DFT results

At the r2SCAN level, ordered Ta0.5Nb0.5SeCl in P3m1 shows an electron density-of-states effective mass of 2.36 m0, a lightest principal electron mass of 0.73 m0, a heaviest principal electron mass of 0.76 m0, a vertical energy gap from the conduction band edge to the next band up of 0.73 eV, a hole density-of-states effective mass of 1.64 m0 and a lowest hole effective mass in any crystal direction of 0.97 m0.
At the r²SCAN+D4 level, Si2OI2 in C2/m shows an electron density-of-states effective mass of 0.60 m0, a smallest splitting between the lowest and next conduction bands near the conduction band minimum of 1.39 eV, a lightest principal electron mass of 0.14 m0, a heaviest principal electron mass of 2.28 m0, a vertical energy gap from the conduction band edge to the next band up of 1.43 eV and a hole density-of-states effective mass of 0.57 m0.
According to r²SCAN+rVV10, LuOI in P4/nmm has an electron density-of-states effective mass of 4.41 m0, a lightest principal electron mass of 1.51 m0, a heaviest principal electron mass of 4.62 m0, a vertical energy gap from the conduction band edge to the next band up of 0.00 eV, a hole density-of-states effective mass of 3.61 m0 and a lowest hole effective mass in any crystal direction of 0.46 m0.
At the r²SCAN+D4 level, Cu3I2Cl in Imm2 shows an electron density-of-states effective mass of 0.22 m0, a smallest splitting between the lowest and next conduction bands near the conduction band minimum of 2.24 eV, a lightest principal electron mass of 0.22 m0, a heaviest principal electron mass of 0.24 m0, a vertical energy gap from the conduction band edge to the next band up of 2.42 eV and a hole density-of-states effective mass of 1.43 m0.
At the r²SCAN+rVV10 level, NbVS6 in P-1 shows an electron density-of-states effective mass of 1.95 m0, a lightest principal electron mass of 0.36 m0, a heaviest principal electron mass of 14.75 m0, a vertical energy gap from the conduction band edge to the next band up of 0.14 eV, a hole density-of-states effective mass of 6.64 m0 and a lowest hole effective mass in any crystal direction of 1.63 m0.
At the r2SCAN level, VSr2N3 in C2/c shows an electron density-of-states effective mass of 1.27 m0, a lightest principal electron mass of 0.40 m0, a heaviest principal electron mass of 3.84 m0, a vertical energy gap from the conduction band edge to the next band up of 0.24 eV, a hole density-of-states effective mass of 2.70 m0 and a lowest hole effective mass in any crystal direction of 0.90 m0.
At the r²SCAN+rVV10 level, Sc2Sr3O5Cl2 in I4/mmm shows an electron density-of-states effective mass of 1.47 m0, a lightest principal electron mass of 0.56 m0, a vertical energy gap from the conduction band edge to the next band up of 0.23 eV, a hole density-of-states effective mass of 3.52 m0, a lowest hole effective mass in any crystal direction of 1.21 m0 and a vertical energy spacing from the valence band edge to the next band below of 0.02 eV.
According to r²SCAN+rVV10, Bi2IrRhZr2 in I-42d has an electron density-of-states effective mass of 0.31 m0, a lightest principal electron mass of 0.35 m0, a heaviest principal electron mass of 0.37 m0, a vertical energy gap from the conduction band edge to the next band up of 0.24 eV, a hole density-of-states effective mass of 1.67 m0 and a lowest hole effective mass in any crystal direction of 0.55 m0.
At the r2SCAN level, half-Heusler IrZrSb shows an electron density-of-states effective mass of 0.95 m0, a lightest principal electron mass of 0.44 m0, a heaviest principal electron mass of 0.44 m0, a vertical energy gap from the conduction band edge to the next band up of 0.19 eV, a hole density-of-states effective mass of 2.16 m0 and a lowest hole effective mass in any crystal direction of 0.59 m0.
At the r²SCAN+D4 level, GaHgAgSe3 in C222_1 shows an electron density-of-states effective mass of 0.14 m0, a smallest splitting between the lowest and next conduction bands near the conduction band minimum of 0.99 eV, a lightest principal electron mass of 0.13 m0, a heaviest principal electron mass of 0.16 m0, a vertical energy gap from the conduction band edge to the next band up of 1.08 eV and a hole density-of-states effective mass of 2.67 m0.
At the r²SCAN+rVV10 level, CaLa2Te4 in I-42d shows an electron density-of-states effective mass of 0.55 m0, a lightest principal electron mass of 0.45 m0, a heaviest principal electron mass of 0.72 m0, a vertical energy gap from the conduction band edge to the next band up of 0.11 eV, a hole density-of-states effective mass of 2.74 m0 and a lowest hole effective mass in any crystal direction of 0.53 m0.
According to r²SCAN+rVV10, AgCuNa4Sb2 in Amm2 has an electron density-of-states effective mass of 0.42 m0, a lightest principal electron mass of 0.20 m0, a heaviest principal electron mass of 0.72 m0, a vertical energy gap from the conduction band edge to the next band up of 0.11 eV, a hole density-of-states effective mass of 0.61 m0 and a lowest hole effective mass in any crystal direction of 0.44 m0.